Calculations on triclinic Ca16GeMo15O48 (space group P-1) with r²SCAN+U yield a theoretical density of 5.09 g cm⁻³ and an energy relative to the most stable decomposition products of 13 meV atom⁻¹.

With a learned potential, on slabs that it relaxed and DFT didn't, we obtain for tetragonal Cs2In7Sb (space group P4mm) an average surface energy of the equilibrium crystal shape from slabs relaxed with a machine-learned potential rather than DFT of 0.53 J m⁻², a percentage area of the dominant form in the equilibrium habit, from slabs optimised with a machine-learned interatomic potential and not DFT of 18 %, a flatness of the Wulff polyhedron based on surface slabs relaxed only with a machine-learned force field of 1.13, an equilibrium morphology elongation (slabs optimised with an ML potential, not with DFT) of 1 and a sphericity Ψ of the Wulff construction from slabs optimized with a machine-learned interatomic potential and not with DFT of 0.97.

With RPBE, we obtain for a monoclinic AgZn4(20-1) slab (space group P21/m) (remark: relaxed again to a volume 9% larger than its try's) a RPBE ΔE_ads(*O) of 0.64 eV, a CO adsorption energy (RPBE) of 0.00 eV and a RPBE adsorption energy difference ΔE_O − ΔE_CO of 0.65 eV.

Calculations on the (130) surface of Ti3SiN (space group Cmcm) with r²SCAN (remark: on (130), next to Si and Ti) yield a r²SCAN co-adsorption energy of adjacent H2 fragments of -1.68 eV.

With r²SCAN, we obtain for MgPtAl2 (space group Cmcm) a net spin moment of 0.0 Bohr magnetons per atom.

With r²SCAN, we obtain for hexagonal Zr5Si3N (space group P63/mcm) a net spin moment of 0.0 Bohr magnetons per atom.

With r²SCAN, we obtain for Hf3CBi (space group Cmcm) a theoretical density of 13.39 g cm⁻³, an energy relative to the most stable decomposition products of -5 meV atom⁻¹, a cohesive energy (E_coh) of 6.42 eV per atom and a Fermi-level density of states of 0.41 per eV per atom.

Calculations on orthorhombic La2Al3Si (space group Pmm2) with r²SCAN yield a theoretical density of 4.39 g cm⁻³, an energy relative to the most stable decomposition products of 8 meV atom⁻¹, a cohesive energy (E_coh) of 4.52 eV per atom and a Fermi-level density of states of 0.39 per eV per atom.